Relaxed structures from a DFT study of an O vacancy holding one H in amorphous In-Hf-Zn oxide (In:Hf:Zn = 3:1:2)

They can include metastable forms and reference structures, such as a clean host or a free molecule. Learned potentials proposed many of the starting structures, and made any amorphous part.

A periodic cell (HHf10In30O84Zn20, charge +1), relaxed in HSE06:
145
Lattice="12.2257 0 0 0 12.2257 0 0 0 12.2257" pbc="T T T"
O 6.011 2.612 0.041
O 7.916 7.92 0.033
Hf 6.853 0.584 0.057
O 10.687 3.744 0.113
In 3.048 6.593 0.429
In 6.284 6.517 0.503
O 8.871 11.755 0.63
Zn 9.304 6.511 0.694
O 10.539 9.402 0.743
O 4.645 5.045 0.759
O 7.944 5.129 0.753
In 2.961 2.972 0.917
In 0.038 4.668 0.96
In 8.363 9.734 0.994
O 2.982 0.743 1.056
O 11.519 0.402 1.227
O 8.21 2.067 1.23
O 0.944 2.467 1.21
In 2.378 9.699 1.2
O 2.005 5.04 1.348
O 11.161 6.566 1.376
O 6.148 0.398 1.932
O 4.336 10.11 1.945
In 9.697 0.864 2.091
O 0.84 10.703 2.143
Hf 1.122 0.59 2.226
O 2.823 7.858 2.23
In 8.588 3.924 2.349
O 6.038 6.797 2.542
Zn 4.816 8.334 2.612
Zn 11.301 9.946 2.554
In 4.331 12.099 2.614
Zn 5.001 4.863 2.697
O 3.492 3.24 2.926
O 7.632 10.117 2.859
O 12.085 4.493 3.069
Zn 6.516 1.842 3.155
O 9.911 2.613 3.179
O 6.652 3.788 3.297
H 7.444 9.243 3.261
In 1.932 4.646 3.464
O 9.207 5.595 3.498
In 11.138 6.387 3.465
O 10.113 11.461 3.535
O 2.549 12.139 3.603
In 7.817 7.193 3.78
O 10.968 8.47 3.848
O 0.371 1.446 3.949
O 3.676 5.667 4.014
O 4.983 1.268 4.282
In 2.502 7.611 4.266
O 7.944 1.01 4.37
In 11.379 3.106 4.48
O 0.777 6.461 4.538
Hf 8.171 11.315 4.498
O 4.554 8.095 4.604
Zn 11.262 0.107 4.866
In 3.8 2.794 5.038
Zn 2.186 10.976 5.039
O 6.28 11.076 5.05
Zn 7.049 4.319 5.075
O 1.476 9.151 5.344
O 1.868 3.675 5.365
O 6.878 6.243 5.514
Zn 5.367 9.491 5.512
In 11.748 8.447 5.705
In 4.7 6.255 5.788
Zn 1.376 1.446 5.934
O 10.551 1.688 5.902
O 11.353 4.63 5.941
O 0.586 11.794 5.86
O 5.182 4.117 6.018
In 5.075 0.19 6.112
O 8.475 3.602 6.163
O 3.739 10.416 6.244
Hf 8.465 1.578 6.326
O 8.946 11.609 6.264
O 2.806 6.881 6.437
O 3.26 1.212 6.479
In 1.08 5.45 6.508
O 9.47 6.944 6.769
O 6.517 1.506 7.004
O 6.519 8.901 6.99
Hf 9.83 4.854 7.213
In 2.588 8.872 7.194
Hf 7.475 7.208 7.261
O 0.087 7.283 7.314
O 10.846 9.528 7.341
Zn 0.1 10.902 7.482
Zn 11.342 1.85 7.712
O 1.007 2.127 7.744
In 6.085 4.237 7.891
O 5.505 6.353 7.897
O 7.894 5.265 8.135
O 4.923 11.926 8.222
Zn 2.965 12.195 8.173
O 8.674 1.152 8.273
Zn 5.772 10.18 8.277
O 1.802 10.518 8.338
In 9.424 11.283 8.321
O 11.291 -0.001 8.38
O 1.658 4.787 8.438
O 10.454 3.376 8.529
Hf 10.636 7.876 8.583
O 10.706 5.838 8.784
O 7.401 11.135 8.956
Hf 6.493 0.889 9.114
O 8.438 7.819 9.053
O 2.802 8.099 9.15
O 5.632 2.904 9.291
Hf 1.827 2.929 9.389
In 1.519 6.452 9.676
O 2.222 0.849 9.791
In 4.716 7.189 9.822
O 5.687 9.004 9.835
Zn 0.3 0.288 9.911
Zn 9.451 1.991 9.869
O 12.183 8.146 9.87
O 9.736 10.03 10.068
In 8.21 5.937 10.168
In 7.706 9.462 10.325
In 1.707 9.612 10.306
O 0.24 3.097 10.412
Hf 10.922 4.502 10.38
O 8.891 3.951 10.472
O 6.211 5.752 10.65
O 3.326 5.863 10.629
O 7.803 1.292 10.656
O 5.379 0.364 10.838
O 10.814 0.95 10.819
O 3.117 3.062 11.067
In 4.993 3.955 11.091
O 10.004 6.458 11.086
O 0.369 10.962 11.065
O 0.266 5.713 11.197
Zn 3.453 0.268 11.31
O 3.204 10.491 11.551
In 10.667 11.238 11.73
Zn 5.014 9.772 11.793
Zn 7.816 3.293 11.92
In 11.686 7.753 11.919
O 6.8 10.542 11.977
O 4.718 7.833 12.141
O 1.548 8.219 12.068
Zn 11.685 2.015 12.174
